MACE-MPA-0 (machine-learned potential) run on CoAgCuAl (space group Pmmm) (remark: without LO-TO splitting) finished: highest-frequency Γ mode without LO–TO splitting = 285 1/cm
rVV10 run on IAtCl₂ (space group P1̄) finished: volume = 34.9 Å^3/atom
SevenNet-0 (machine-learned potential) run on CsAuF₄ (cesium tetrafluoroaurate) (space group P4/mmm) finished: E_form = -1.61 eV atom⁻¹
PBEsol run on BaZn₂O₃ (space group Immm) finished: lowest zone-center optical phonon frequency (negative if imaginary) = 86.75 1/cm, average high-frequency dielectric constant = 4.887, static refractive index n(0) averaged over directions = 2.211